First-principles data

tetragonal Ru3Co2 (space group I4/mmm), +1.2% uniaxial strain along [001]
functional: DFT (LDA)
mean atomic volume: 11.9 Å3/atom

triclinic C2H8Cl2N4S2Zn (space group P-1)
functional: HSE06+D3
theoretical energy band gap: 5.15 eV

monoclinic Sn2CuO3 (space group P21/m)
functional: vdW-DF-C09
remark: doubtful: it includes the strain energy of another functional's geometry
formation energy from the elements: -1.08 eV/atom

tetragonal V2Cu3 (space group I4/mmm)
functional: MACE-MPA-0 (machine-learned potential)
formation energy from the elements: 0.11 eV/atom